LiNiP (P4/nmm) was studied in HSE06 hybrid DFT (remark: doubtful: it includes the strain energy of another functional's geometry), where its ΔH<sub>f</sub> equals -0.6 eV per atom.